Calculated properties

## MgPt$_4$ (Imma)
r2SCAN results
platinum 5d occupation number per atom: 9.0
barycentre of the filled part of the Pt 5d band referenced to the Fermi energy: -3.26 eV